GAM gives Cr8Ni (space group I4/mmm, No. 139) (remark: doubtful: it includes the strain energy of another functional's geometry) a formation energy of 0.28 eV/atom.